Computed values

Ag1 Al3 Sc3 Sn2 in P-62m by DFT-r2SCAN -> number of 3d electrons per scandium atom in filled states 1.9, EF-referenced center of mass of the occupied Sc 3d partial DOS -1.92 eV, number of 4d electrons per silver atom in filled states 9.7, EF-referenced center of mass of the occupied Ag 4d partial DOS -6.40 eV, number of 3p electrons per aluminum atom in filled states 2.4, EF-referenced center of mass of the occupied Al 3p partial DOS -3.71 eV
RbMnZrS3 in Cmcm by DFT-r2SCAN -> number of 4p electrons per rubidium atom in filled states 6.0, EF-referenced center of mass of the occupied Rb 4p partial DOS -12.24 eV, number of 3d electrons per manganese atom in filled states 5.5, EF-referenced center of mass of the occupied Mn 3d partial DOS -3.35 eV, number of 4d electrons per zirconium atom in filled states 2.8, number of 3p electrons per sulfur atom in filled states 4.9
Ba2CaPd in Pnna by DFT-r2SCAN -> number of 5p electrons per barium atom in filled states 6.0, EF-referenced center of mass of the occupied Ba 5p partial DOS -14.46 eV, number of 4d electrons per palladium atom in filled states 9.7, EF-referenced center of mass of the occupied Pd 4d partial DOS -3.12 eV
KScGe2O6 in C2/c by DFT-r2SCAN -> number of 3p electrons per potassium atom in filled states 6.0, occupied K 3p band centre relative to the VBM -10.54 eV, number of 3d electrons per scandium atom in filled states 1.2, occupied Sc 3d band centre relative to the VBM -2.37 eV, number of 4s electrons per germanium atom in filled states 0.5, occupied Ge 4s band centre relative to the VBM -6.98 eV